TASK run on thorium monoselenide (ThSe) (Pm3̄m), (1 1 0)-oriented surface, film thickness 20.4 Å finished: density of states within about 0.2 eV of the Fermi level = 0.569 states/eV per atom
r2SCAN meta-GGA run on MgTi₂Mo intermetallic, (110) surface slab, approximately 9 Å thick, indexed in the ordered unit cell, with Cd on the outermost Mg sites finished: density of states within about 0.2 eV of the Fermi level = 1.158 states/eV per atom
HISS run on Zr₅TaZn₄ intermetallic (P4/mmm) finished: density of states within about 0.2 eV of the Fermi level = 0.425 states/eV per atom
mBEEF run on palladium tin selenide (PdSnSe₂), (112̄0) surface slab, ~8 Å thick, indexed on the ordered crystal's axes finished: density of states within about 0.2 eV of the Fermi level = 0.612 states/eV per atom
HSE06 hybrid DFT run on MgZrZn2 (Fm-3m), (110) surface, 20.7 Å film finished: density of states within about 0.2 eV of the Fermi level = 0.322 states/eV per atom
rev-vdW-DF2 run on hafnium zirconium titanium telluride (HfZrTiTe₆) (Cm), ultrathin sheet, N = 2 layers finished: density of states within about 0.2 eV of the Fermi level = 0.351 states/eV per atom
HISS run on hafnium tantalum niobium carbide (Hf₂Ta₂NbC₅) (I4/mmm) finished: density of states within about 0.2 eV of the Fermi level = 0.234 states/eV per atom
vdW-DF2 run on BaGa₂Al₄ intermetallic (Cmmm) (remark: doubtful) finished: density of states within about 0.2 eV of the Fermi level = 0.301 states/eV per atom